Simulation summary

monoclinic NbVO5 (P21/m) / CHGNet 0.3.0 (machine-learned potential) / atomic volume: 13.8 Å³/atom
SrLaAgSe3 (P21/m), (100) surface, 7.6 Å film / r2SCAN / surface energy per unit area: 0.73 J/m^2
monoclinic Zn2SeTe (Cm), Bi_Te center (site 2 of 3), substituted fraction x = 1/9 / PBEsol (remark: doubtful) / ΔE_sub: 1.87 eV
NbVGe2Sb2 (P4mm), neutral Sb-on-V antisite, 24-atom cell / r2SCAN / DOS within ~0.4 eV of EF: 0.406 states/eV per atom
Pt8Ge (I4/mmm), (001) surface, 4.0 Å film / SCAN+rVV10 / workfunction: 5.82 eV
Pd5In (R32) / r2SCAN+SOC / DOS within ~0.4 eV of EF: 0.889 states/eV per atom
monoclinic AcCN2F (P21/m), neutral V_F center, cell size N_atoms = 40 / r2SCAN+rVV10 / M_tot per cell: 1 μ_B / largest atomic spin magnetic moment: 0.052 μ_B
In7NP6 (Cm), As substituting for P (site 3 of 3), 1 in 12 / PET-OMAD-S+D3(BJ) (machine-learned potential) / ΔE_sub: 0.09 eV
monoclinic Sn4PtS9Se (Cm) / rVV10 / calculated min. direct gap: 0.937 eV
tetragonal PtPd2In (P4/mmm) / TM / DOS within ~0.4 eV of EF: 0.765 states/eV per atom
trigonal BaYPt2P2 (P-3m1) / mBEEF / DOS within ~0.4 eV of EF: 0.293 states/eV per atom
CaLa2P (R-3m), (11-20) surface, 4.0 Å film / vdW-DF-C09 / DOS within ~0.2 eV of EF: 1.475 states/eV per atom
TaGaOCl4, Br_Cl center in a sheet, substituted fraction x = 1/16 / PET-OMat-S (machine-learned potential) / ΔE_sub: 0.51 eV
tetragonal Ba4Hf2ZrTiS12 (I4mm) / TM / electron effective mass m*: 0.27 m_0
monoclinic Y5TeSe5 (C2/m), (010) surface, 8.6 Å thin film / HSE06 / calculated Eg: 0.00 eV
La9Co2Sn3 (P-3m1), neutral La vacancy (13-fold site), 28-atom cell, from the pure elements / SevenNet-0 (machine-learned potential) / formation energy: 0.98 eV
orthorhombic Y4BiTe3 (Cmmm) / r2SCAN / a: 8.771 Å / lattice constant b: 12.41 Å / cell length c: 4.391 Å
LaNiAgSi2 (P4/nmm), (100) surface, 8.3 Å film / HSE06 / DOS within ~0.2 eV of EF: 0.463 states/eV per atom
orthorhombic MnFeAl12 (Amm2) / LDA / DOS within ~0.4 eV of EF: 0.310 states/eV per atom
triclinic NaIBr3 (P-1) / HSE06 / calculated largest gap near EF: 2.592 eV / calculated energy gap between occupied and unoccupied states: 2.592 eV
monoclinic Ba2PdPH (P21/m), (010) surface, 8.8 Å thin film / PBEsol / ionization energy: 2.67 eV
RhAg3Zn4 (P4/mmm) / HSE06 / DOS within ~0.2 eV of EF: 0.211 states/eV per atom
tetragonal Ta3Ru4Al (P4/mmm), Si_Al center, substituted fraction x = 1/4 / MACE-MPA-0 (machine-learned potential) / ΔE_sub: 0.51 eV
orthorhombic ScPt2Si (Cmcm), (110) surface, 10.3 Å thin film / mBEEF / workfunction: 5.13 eV